Compound; Symmetry; Method; Result
Ni3CuSi6; R-3m; DFT-r2SCAN; "R(450 nm) 46 %; R(550 nm) 48 %; R(633 nm) 50 %; R(650 nm) 50 %"
ZrTaTe4; P-3m1; r2SCAN+rVV10; "reflectance trough wavelength 490 nm; reflectance at the dip 26 %"